Computed values

[ωB97X-D3(BJ)] the gas-phase ligand exchange VOCl3 + Al(N(CH3)2)3 → VO(N(CH3)2)Cl2 + Al(N(CH3)2)2Cl: entropy of the singlet transition state for step 1 of 2 relative to the separated reactants at 298 K and 1 bar = -210.0 J/(mol K), vibrational zero-point term in H(TS) − H(separated reactants) for elementary step 1 of 2 along the singlet route = 9.9 kJ mol⁻¹
[ωB97X-D3(BJ)] the gas-phase ligand exchange ZrF4 + SiH2Cl2 → ZrHF3 + SiHCl2F: entropy of the singlet transition state for step 1 of 2 relative to the separated reactants at 298 K and 1 bar = -166.5 J/(mol K), vibrational zero-point term in H(TS) − H(separated reactants) for elementary step 1 of 2 along the singlet route = 4.7 kJ mol⁻¹
[ωB97X-D3(BJ) (ωB97X-V for some structures)] ligand exchange Mo(N(CH3)2)4 + Si2H6 → MoH(N(CH3)2)3 + CH3N(CH3)SiH2SiH3 in the gas phase: TS entropy for step 2 of 2 at 298 K and 1 bar relative to the separated reactants, triplet path = -176.7 J/(mol K), zero-point part of the transition-state enthalpy, triplet route, step 2 of 2, relative to infinitely separated reactants = 7.9 kJ mol⁻¹